First-principles data

Calculations on a surface Si atom (bonded to 4 O, and to N of the adsorbate; 1.4 Å below the adsorbate-free surface's top heavy atom) beside intact adsorbed Zr(NEtMe)4 on dried amorphous SiO2 substrate with exposed, strained silicon sites and 1.4 × 10¹⁴ free OH groups per cm² (coverage 0.69 per nm²) with r2SCAN+rVV10 (remark: one small patch, and a learned potential made the glass; the surface is metastable, as it has a lower form; at best metastable, as a reacted form is lower) yield a shortest Si–O bond length of 1.69 angstrom, a maximum bond distance r_max(Si–O) of 1.90 angstrom and an interatomic distance of the Si-N bond (substrate to adsorbate) of 1.82 angstrom.